Calculated properties

HSE06 on r2SCAN geometries run on amorphous In-Ga oxide (In:Ga = 1:2), Ga atom (bonded to 4 O; to 5 O without the defect; 1.93 Å from the defect) at an O vacancy (charge +2; the missing O was bonded to 3 Ga; nearest metals Ga at 1.9 Å, Ga at 2.2 Å, Ga at 2.6 Å, In at 2.8 Å and Ga at 3.1 Å) (remark: such values missed their lab check; a learned potential made the glass; includes a lasting rearrangement of the glass) finished: nuclear quadrupole coupling constant C_Q of ⁷¹Ga = -9.1 MHz